As3B4Ge4PSi4 (P2, #3)
functional: DFT-r2SCAN
remark: doubtful: the gap is so narrow that the bands may be inverted
hole mass (harmonic mean over directions): 0.225 m_e

Mg2CuAl (P63/mmc), (11-20) surface, 10.9 Å film
functional: DFT-r2SCAN
surface energy: 1.01 J/m²

AlMoW2 (Ama2, #40), niobium on the molybdenum site, 1 of 8 replaced
functional: DFT-r2SCAN
substitution energy: -0.11 eV

In3GaAlSb5 (Imm2), neutral Sb vacancy (site 4 of 5), 30-atom cell, from the pure elements
functional: r²SCAN+D3(BJ)
formation energy: 2.77 eV

CuRhTi6 (100) (I4/mmm, #139), 10.6 Å thick film
functional: DFT-r2SCAN
density of states within about 0.2 eV of the Fermi level: 1.140 states/eV per atom

C4Ta3Zr (I4/mmm, #139), neutral tantalum monovacancy (site 2 of 2), supercell of 32 atoms
functional: optB88-vdW
density of states within about 0.4 eV of the Fermi level: 0.254 states/eV per atom

Ag4Cd2GeS8Si (Pm, #6)
functional: PET-OMAD-S+D3(BJ) (machine-learned potential)
formation energy: -0.45 eV per atom

Ag2Al2SSe3 (C2, #5)
functional: DFT-r2SCAN
remark: doubtful
hole mass (harmonic mean over directions): 0.592 m_e

Co2GaGe (Fm-3m, #225)
functional: r²SCAN-L
magnetic moment: 0.32 μB per atom

C7Mo3Nb2W2 (P3m1, #156), phosphorus on the carbon site (site 1 of 7), 4.76% P doping
functional: DFT-HSE06
density of states within about 0.4 eV of the Fermi level: 0.252 states/eV per atom

molybdenum(IV) oxide (MoO2) (Fm-3m, #225), (111) surface plane, 8.5 Å thick film
functional: DFT-PBEsol
electron affinity: 4.52 eV

MoS3SeTa (P-3m1, #164), neutral selenium-on-sulfur antisite defect (site 3 of 3), supercell of 36 atoms
functional: rVV10
density of states within about 0.4 eV of the Fermi level: 0.346 states/eV per atom